Calculated properties

Task: estimate the r2SCAN + SOC result for SrSc2S4 (Cmcm).
Answer: valence-band spin splitting Δv 0.00 meV, valence-band linear Rashba/Dresselhaus spin-splitting coefficient 0.00 eV Å, spin-orbit-induced spin splitting in the conduction band 0.00 meV and conduction-band spin-splitting coefficient α 0.00 eV Å

Task: estimate the r2SCAN + SOC result for monoclinic Li4PbNiO6 (C2).
Answer: valence-band spin splitting Δv 0.00 meV and spin-orbit-induced spin splitting in the conduction band 0.00 meV

Task: estimate the r2SCAN + SOC result for rhombohedral Ba3Ta2O8 (R-3m).
Answer: valence-band spin splitting Δv 0.00 meV, valence-band linear Rashba/Dresselhaus spin-splitting coefficient 0.00 eV Å, spin-orbit-induced spin splitting in the conduction band 0.00 meV and conduction-band spin-splitting coefficient α 0.00 eV Å

Task: estimate the r2SCAN + SOC result for rhombohedral K2PbSnBr6 (R3).
Answer: valence-band spin splitting Δv 18 meV, valence-band linear Rashba/Dresselhaus spin-splitting coefficient 0.48 eV Å, spin-orbit split-off energy of the conduction band 1.04 eV, spin-orbit-induced spin splitting in the conduction band 160 meV and conduction-band spin-splitting coefficient α 1.3 eV Å

Task: estimate the r2SCAN + SOC result for Sn5(PO4)6 (R-3).
Answer: valence-band spin splitting Δv 0.00 meV, valence-band linear Rashba/Dresselhaus spin-splitting coefficient 0.00 eV Å, spin-orbit-induced spin splitting in the conduction band 0.00 meV and conduction-band spin-splitting coefficient α 0.00 eV Å

Q: What does r2SCAN + SOC give for C9H12BNO4 (P21)?
A: The valence-band spin splitting Δv is 0.00 meV and the spin-orbit-induced spin splitting in the conduction band is 0.00 meV.

Task: estimate the r2SCAN + SOC result for monoclinic RbGaH2AsO4F3 (C2/c).
Answer: valence-band spin splitting Δv 0.00 meV, valence-band linear Rashba/Dresselhaus spin-splitting coefficient 0.00 eV Å, spin-orbit-induced spin splitting in the conduction band 0.00 meV and conduction-band spin-splitting coefficient α 0.00 eV Å

Q: What does r2SCAN + SOC give for In3O2F5 (Pnma)?
A: The valence-band spin splitting Δv is 0.00 meV, the valence-band linear Rashba/Dresselhaus spin-splitting coefficient is 0.00 eV Å, the spin-orbit-induced spin splitting in the conduction band is 0.00 meV and the conduction-band spin-splitting coefficient α is 0.00 eV Å.

Q: What does r2SCAN + SOC give for L-SbOF?
A: The valence-band spin splitting Δv is 0.00 meV, the valence-band linear Rashba/Dresselhaus spin-splitting coefficient is 0.00 eV Å, the spin-orbit-induced spin splitting in the conduction band is 0.00 meV and the conduction-band spin-splitting coefficient α is 0.00 eV Å.

Task: estimate the r2SCAN + SOC result for monoclinic Ca2CuP (P21/m).
Answer: valence-band spin splitting Δv 0.00 meV, valence-band linear Rashba/Dresselhaus spin-splitting coefficient 0.00 eV Å, spin-orbit-induced spin splitting in the conduction band 0.00 meV and conduction-band spin-splitting coefficient α 0.00 eV Å

Q: What does r2SCAN + SOC give for C14H13NO6Zn (P-1)?
A: The valence-band spin splitting Δv is 0.00 meV, the valence-band linear Rashba/Dresselhaus spin-splitting coefficient is 0.00 eV Å, the spin-orbit-induced spin splitting in the conduction band is 0.00 meV and the conduction-band spin-splitting coefficient α is 0.00 eV Å.

Q: What does r2SCAN + SOC give for K3Ge2Nb3O13 (P-62m)?
A: The valence-band spin splitting Δv is 0.00 meV and the spin-orbit-induced spin splitting in the conduction band is 0.00 meV.

Q: What does r2SCAN + SOC give for BaYbI4 (P2/m)?
A: The valence-band spin splitting Δv is 0.00 meV, the valence-band linear Rashba/Dresselhaus spin-splitting coefficient is 0.00 eV Å, the spin-orbit-induced spin splitting in the conduction band is 0.00 meV and the conduction-band spin-splitting coefficient α is 0.00 eV Å.

Q: What does r2SCAN + SOC give for monoclinic C5H3Ag2N3O5 (P21/c)?
A: The valence-band spin splitting Δv is 0.00 meV, the valence-band linear Rashba/Dresselhaus spin-splitting coefficient is 0.00 eV Å, the spin-orbit-induced spin splitting in the conduction band is 0.00 meV and the conduction-band spin-splitting coefficient α is 0.00 eV Å.

Task: estimate the r2SCAN + SOC result for monoclinic Tl2AcBiS4 (P2/m).
Answer: valence-band spin splitting Δv 0.00 meV, valence-band linear Rashba/Dresselhaus spin-splitting coefficient 0.00 eV Å, spin-orbit-induced spin splitting in the conduction band 0.00 meV and conduction-band spin-splitting coefficient α 0.00 eV Å

Q: What does r2SCAN + SOC give for tetragonal Zr2OsPdSb2 (I-42d)?
A: The valence-band spin splitting Δv is 0.00 meV and the spin-orbit-induced spin splitting in the conduction band is 0.00 meV.

Task: estimate the r2SCAN + SOC result for hexagonal BaReH9 (P63/mmc).
Answer: valence-band spin splitting Δv 0.00 meV, valence-band linear Rashba/Dresselhaus spin-splitting coefficient 0.00 eV Å, spin-orbit-induced spin splitting in the conduction band 0.00 meV and conduction-band spin-splitting coefficient α 0.00 eV Å

Task: estimate the r2SCAN + SOC result for orthorhombic Li2AgPS4 (Pmn21).
Answer: valence-band spin splitting Δv 9 meV, valence-band linear Rashba/Dresselhaus spin-splitting coefficient 0.13 eV Å and spin-orbit-induced spin splitting in the conduction band 0.00 meV

Task: estimate the r2SCAN + SOC result for orthorhombic Ba2InGaS5 (Cmc21).
Answer: valence-band spin splitting Δv 0.00 meV and spin-orbit-induced spin splitting in the conduction band 0.00 meV

Q: What does r2SCAN + SOC give for LiBaAlP2 (C2/m)?
A: The valence-band spin splitting Δv is 0.00 meV, the valence-band linear Rashba/Dresselhaus spin-splitting coefficient is 0.00 eV Å, the spin-orbit-induced spin splitting in the conduction band is 0.00 meV and the conduction-band spin-splitting coefficient α is 0.00 eV Å.

Task: estimate the r2SCAN + SOC result for rhombohedral KSr2InBr6 (R3).
Answer: valence-band spin splitting Δv 6 meV, spin-orbit-induced spin splitting in the conduction band 0.00 meV and conduction-band spin-splitting coefficient α 0.07 eV Å

Task: estimate the r2SCAN + SOC result for monoclinic AgAlMo2O8 (C2/c).
Answer: valence-band spin splitting Δv 0.00 meV, valence-band linear Rashba/Dresselhaus spin-splitting coefficient 0.00 eV Å, spin-orbit-induced spin splitting in the conduction band 0.00 meV and conduction-band spin-splitting coefficient α 0.00 eV Å

Q: What does r2SCAN + SOC give for trigonal RaSr2Te3 (P-3m1)?
A: The valence-band spin splitting Δv is 0.00 meV, the valence-band linear Rashba/Dresselhaus spin-splitting coefficient is 0.00 eV Å, the spin-orbit-induced spin splitting in the conduction band is 0.00 meV and the conduction-band spin-splitting coefficient α is 0.00 eV Å.

Task: estimate the r2SCAN + SOC result for BaCdOS (P63mc).
Answer: valence-band spin splitting Δv 0.00 meV and spin-orbit-induced spin splitting in the conduction band 0.00 meV

Task: estimate the r2SCAN + SOC result for monoclinic Li4TiSnO6 (C2).
Answer: valence-band spin splitting Δv 4 meV and spin-orbit-induced spin splitting in the conduction band 0.00 meV

Task: estimate the r2SCAN + SOC result for monoclinic As2O3 (P21).
Answer: valence-band spin splitting Δv 0.00 meV and spin-orbit-induced spin splitting in the conduction band 43 meV

Q: What does r2SCAN + SOC give for triclinic RbHg2ScF8 (P-1)?
A: The valence-band spin splitting Δv is 0.00 meV, the valence-band linear Rashba/Dresselhaus spin-splitting coefficient is 0.00 eV Å, the spin-orbit-induced spin splitting in the conduction band is 0.00 meV and the conduction-band spin-splitting coefficient α is 0.00 eV Å.

Q: What does r2SCAN + SOC give for orthorhombic Li8P2Se (Immm)?
A: The valence-band spin splitting Δv is 0.00 meV, the valence-band linear Rashba/Dresselhaus spin-splitting coefficient is 0.00 eV Å, the spin-orbit-induced spin splitting in the conduction band is 0.00 meV and the conduction-band spin-splitting coefficient α is 0.00 eV Å.

Q: What does r2SCAN + SOC give for orthorhombic Na3Y2(BO3)3 (Amm2)?
A: The valence-band spin splitting Δv is 0.00 meV and the spin-orbit-induced spin splitting in the conduction band is 0.00 meV.

Task: estimate the r2SCAN + SOC result for rhombohedral BaSnF6 (R-3m).
Answer: valence-band spin splitting Δv 0.00 meV, valence-band linear Rashba/Dresselhaus spin-splitting coefficient 0.00 eV Å, spin-orbit-induced spin splitting in the conduction band 0.00 meV and conduction-band spin-splitting coefficient α 0.00 eV Å

Q: What does r2SCAN + SOC give for orthorhombic BaPb3Te4 (Cmmm)?
A: The valence-band spin splitting Δv is 0.00 meV, the valence-band linear Rashba/Dresselhaus spin-splitting coefficient is 0.00 eV Å, the spin-orbit-induced spin splitting in the conduction band is 0.00 meV and the conduction-band spin-splitting coefficient α is 0.00 eV Å.

Task: estimate the r2SCAN + SOC result for rhombohedral BaLaON (R3m).
Answer: valence-band spin splitting Δv 6 meV, valence-band linear Rashba/Dresselhaus spin-splitting coefficient 0.10 eV Å and spin-orbit-induced spin splitting in the conduction band 0.00 meV